First-principles data

- orthorhombic Au2Na2Si (space group Fdd2, no. 43): r²SCAN net magnetic moment μ 0.00 μB per atom
- Mg3Fe9Cr4O24 (space group P1): r²SCAN net magnetic moment μ 0.00 μB per atom
- hexagonal Pt3Ac2Si (space group P6/mmm, no. 191): GGA-PBEsol net magnetic moment μ 0.00 μB per atom
- orthorhombic ReMoB (space group Fmmm, no. 69): r²SCAN net magnetic moment μ 0.00 μB per atom
- rhombohedral SrLi4As2 (space group R-3m, no. 166), start: HSE06: derived from G0W0@HSE06 one-shot GW bandgap correction ΔEg on top of HSE06 0.61 eV
- monoclinic As2O2Cl6 (space group P21/c, no. 14): r²SCAN+D4 magnitude of the lattice energy 86.4 kJ mol⁻¹
- YWC2 (space group P63/mmc): r²SCAN ΔHf -0.25 eV per atom
- orthorhombic potassium triborate (space group Pmc21, no. 26): HSE ΔHf -2.42 eV per atom [measured: K2B6O10 (phase not stated): formation enthalpy -1107.4 kcal/mol (polycrystal, 298 K, solution calorimetry)]